Calculated properties

At the RPBE//rev-vdW-DF2 level, the reaction CCHCO* → CHC* + CO* on Pt(111) shows an activation barrier from the adsorbed reactant of 0.89 eV. According to rev-vdW-DF2, the reaction Rh(EtCp)(CO)2* → Rh(EtCp)(CO)* + CO* on Rh(111) precovered with 5.7 NH per nm² (cell cross-section 1.57 nm^2) (remark: this method missed its lab check on clean surfaces' barriers) has an activation barrier from the adsorbed reactant of 0.19 eV, an energy of the transition state relative to the gas-phase reactant of -2.27 eV and an energy of the transition state less that on the clean surface, both relative to the gas of 1.06 eV. According to rev-vdW-DF2, the reaction Al(CH3CH(CH2)CH3)(Me-amd)* → Al(Me-amd)* + CH3CH(CH2)CH3* on Al/Cu-terminated θ-CuAl2(101) (Me-amd: N,N'-dimethylacetamidinate) (remark: this method missed its lab check) has an activation barrier from the adsorbed reactant of 0.66 eV. According to rev-vdW-DF2, N2 dissociation (N2* → 2 N*) on Ir(211) with 9.1 preadsorbed NH per nm² (cell cross-section 1.09 nm^2) (remark: this method missed its lab check on clean surfaces' barriers; the layer rearranges into a higher form than its reference, and a lower one may exist; the barrier may be too high, as the path starts above the reactants' lowest state) has an activation barrier from the adsorbed reactant of 2.47 eV. According to rev-vdW-DF2, the bond-breaking step MoOF4* → MoF4* + oxygen adatom on molybdenum (110) with a preadsorbed CH3 density of 7.1 nm⁻² (cell cross-section 1.12 nm^2) (remark: this method missed its lab check on clean surfaces' barriers; the layer rearranges into a higher form than its reference, and a lower one may exist) has an activation barrier from the adsorbed reactant of 0.34 eV and an energy of the transition state less that on the clean surface, both relative to the gas of 1.99 eV. At the RPBE//rev-vdW-DF2 level, detachment of acac from SiH3 in SiH3OC(CH3)(CHC(CH3)(O))* on Ru(10-11), with both fragments remaining adsorbed (acac: acetylacetonate) (remark: a lower, chelated state may have been missed; the path may rise further; it probably has a faster way to split; only an estimate, as no saddle converged) shows an activation barrier from the adsorbed reactant of 0.14 eV. According to optB88-vdW//rev-vdW-DF2, dissociation of adsorbed AlClI2 into AlClI* and I* on Al-terminated Ni2Al3(10-11) (remark: the same calculation in rev-vdW-DF2 missed its lab check) has an activation barrier from the adsorbed reactant of 0.26 eV and an energy of the transition state relative to the gas-phase reactant of -2.67 eV. At the r²SCAN+rVV10//rev-vdW-DF2 level, the reaction Al(hfac)* → Al* + hfac* on Al/Cu-terminated η2-CuAl(001) (axes b < c < a) (hfac: hexafluoroacetylacetonate) (remark: the same calculation in rev-vdW-DF2 missed its lab check; the barrier may be too low, as DFT didn't follow the whole path) shows an activation barrier from the adsorbed reactant of 1.62 eV. At the optB88-vdW//rev-vdW-DF2 level, Al–F scission on Al/Ru-terminated RuAl(110) (*Al(CH3CH(CH2)CH3)F → *Al(CH3CH(CH2)CH3) + *F) (remark: the same calculation in rev-vdW-DF2 missed its lab check; the top lies below the separated reactants or products) shows an activation barrier from the adsorbed reactant of 0.44 eV. At the r²SCAN+rVV10//rev-vdW-DF2 level, the dissociation of adsorbed SiI4 into adsorbed SiI3 and I on Mo/Si-terminated tetragonal MoSi2(110) (remark: the same calculation in rev-vdW-DF2 missed its lab check; the barrier may be too low, as DFT didn't follow the whole path) shows an activation barrier from the adsorbed reactant of 0.31 eV and an energy of the transition state relative to the gas-phase reactant of -2.77 eV. At the optB88-vdW//rev-vdW-DF2 level, the reaction TiCpCl3* → TiCpCl2* + Cl* on Si-terminated C54-TiSi2(111) precovered with 3.7 N(CH3)2 per nm² (cell cross-section 1.36 nm^2) (remark: the same calculation in rev-vdW-DF2 missed its lab check on clean surfaces' barriers; the layer rearranges into a higher form than its reference, and a lower one may exist) shows an activation barrier from the adsorbed reactant of 1.26 eV and an energy of the transition state relative to the gas-phase reactant of 0.41 eV.